Simulation summary

* AlN, zinc–zirconium defect pair (ZnAl–ZrAl), charge +1, spin 1/2, about Cs symmetry, nucleus: N with 3 Al at 1.90 Å and 1 Zn at 2.18 Å, with the most spin: r2SCAN on HSE06 geometries ¹⁴N NQCC 4.77 MHz, spin density integrated over the atom's Voronoi cell 0.523 electrons
* h-BN [P63/mmc], Mg on B's site next to interstitial H, at the measured lattice, charge -1, spin 1/2, about Cs symmetry, nucleus: N with 3 B at 1.45 to 1.51 Å and 1 Mg at 2.25 Å, 1.51 Å from the atom with the most spin: DD-PBE0 on HSE06 geometries (remark: this charge is never the stable one; the sign means little, as η is near 1) ¹⁴N NQCC -0.55 MHz